First-principles data

compound, symmetry, system, theory, remark, result
HfTi3Mo4C8, #10, -, HSE12s, -, density of states within about 0.4 eV of the Fermi level 0.257 states/eV per atom
Y5Ag2In, #140, "mercury on the indium site, sublattice concentration 1/4", vdW-DF-cx, -, density of states within about 0.4 eV of the Fermi level 1.281 states/eV per atom
Ca2Cu4Si3P, #99, -, PBEsol, -, density of states within about 0.4 eV of the Fermi level 0.263 states/eV per atom
Pt5S2Se6Te2, #8, "neutral platinum vacancy defect (next to 4 Se and 2 Te), 30 atoms per supercell", r²SCAN+D3(BJ)-ATM+SOC, -, density of states within about 0.4 eV of the Fermi level 0.289 states/eV per atom
Ir3Si, #140, "vanadium on the silicon site, sublattice concentration 1/8", PBEsol, -, density of states within about 0.4 eV of the Fermi level 0.549 states/eV per atom
NbWIrO9, #143, "neutral tungsten self-interstitial, 36 atoms per supercell", r2SCAN, -, density of states within about 0.4 eV of the Fermi level 0.384 states/eV per atom
Sc4GeTeSe2, #10, "neutral scandium vacancy defect (next to 2 Ge, 3 Se and 1 Te), 32 atoms per supercell", SOGGA11, -, density of states within about 0.4 eV of the Fermi level 0.366 states/eV per atom
MgSc3Ru2, P4/mmm, -, HSE06, -, density of states within about 0.4 eV of the Fermi level 0.448 states/eV per atom
WIr2Co, #38, -, r2SCAN, -, density of states within about 0.4 eV of the Fermi level 0.496 states/eV per atom; spin polarisation near the Fermi level 10.98 %; largest spin moment on one atom 1.501 μB
TaS2, R-3m, "Zn substituting for Ta, 25% Zn", r²SCAN-L, -, density of states within about 0.4 eV of the Fermi level 0.585 states/eV per atom
Ni4CuIn, F-43m, "neutral In-on-Ni antisite, 24-atom cell", HSE06, not the ground state; doubtful, density of states within about 0.4 eV of the Fermi level 0.580 states/eV per atom
W5MoIr5Cu, #6, -, HISS, -, density of states within about 0.4 eV of the Fermi level 0.422 states/eV per atom
La8As3P3N, #166, "neutral lanthanum vacancy defect (5-fold site), 30 atoms per supercell", r2SCAN, -, density of states within about 0.4 eV of the Fermi level 0.410 states/eV per atom
ZrVB4, #191, "niobium on the zirconium site, sublattice concentration 1/4", r2SCAN, -, density of states within about 0.4 eV of the Fermi level 0.353 states/eV per atom
TaPd6Te, #123, -, LDA, -, density of states within about 0.4 eV of the Fermi level 0.541 states/eV per atom
CoPd7, #12, "iron on the cobalt site, sublattice concentration 1/4", PBEsol, -, density of states within about 0.4 eV of the Fermi level 1.345 states/eV per atom; spin polarisation near the Fermi level -31.65 %; net spin moment of the cell 18.57 μB; largest spin moment on one atom 3.319 μB